* tetragonal CdCsP in P4/nmm: HSE calculated Eg 1.1 eV
* monoclinic MgBiSe₂I in C2/m: G0W0 with spin-orbit coupling calculated Eg 2.1 eV
* cubic potassium trithioantimonate(III) in P2₁3: HSE calculated minimum direct band gap 3.65 eV, calculated band gap with SOC 3.51 eV
* B1 magnesium sulphide, As-on-S substitution (As_S): the study of a defect (r2SCAN, against HSE06's band edges) formation energy of the defect with the Fermi level at mid-gap, under growth conditions that favour it 1.17 eV